Simulation summary

Q: What does r2SCAN+U give for monoclinic MoSr4O6 in #15?
A: The mean Sr on-site force constant is 126 N/m, the mean Mo on-site force constant is 430 N/m and the mean O on-site force constant is 135 N/m.

Task: estimate the r2SCAN with spin–orbit coupling result for p-type transport in orthorhombic InCl in #63.
Answer: peak relaxation-time-normalized power factor at 300 K 7.9 ×10¹⁰ W/(m K² s), peak relaxation-time-normalized power factor at 600 K 17 ×10¹⁰ W/(m K² s) and peak relaxation-time-normalized power factor at 900 K 25 ×10¹⁰ W/(m K² s)

Q: What does r2SCAN+rVV10 give for SrMg2Bi2 in P-3m1 (at 600 K)?
A: The cubic anharmonic force as a percentage of the harmonic force at classical thermal displacements is 29, the % of heat-carrying phonon scattering from 4ph processes is 19 and the 100 × κ_C/(κ_P + κ_C) is 3.

Q: What does r2SCAN give for tetragonal Bi2NiFeHf2 in #122 (at 600 K)?
A: The κ_ph is 7.7 W/(m K), the κ_L (isotopically pure) is 7.7 W/(m K), the lattice contribution to the thermal conductivity with 100 nm grains is 5.5 W/(m K), the phonon thermal diffusivity is 3.7 mm²/s, the C_V per unit volume is 2.08 MJ/(m³ K) and the anharmonic phonon linewidth as a percentage of phonon frequency (weighted by heat capacity) is 1.6.